First-principles data

formula, symmetry, system, theory, remark, result
Ir₂Si₂U, I4/mmm, "Sr_U, 1 of 6 replaced", DFT-LDA, doubtful: it includes the strain energy of another functional's geometry, substitution energy E_sub -0.41 eV
Co₁₆Hf₃Ru₄Zr, P-43m, -, r2SCAN meta-GGA, -, cell volume per atom 12.8 Å3/atom
LaSb, P4/mmm, "(110) surface, 11.7 Å film", DFT-LDA, doubtful: it includes the strain energy of another functional's geometry, surface energy σ 0.84 J/m^2
Mo₃S₄Se₄Ta, -, "P_S (site 2 of 4) in a sheet, 1 of 12 replaced", vdW-DF-C09, -, mean density of states in a window of roughly ±0.4 eV centred on EF 0.380 states/eV per atom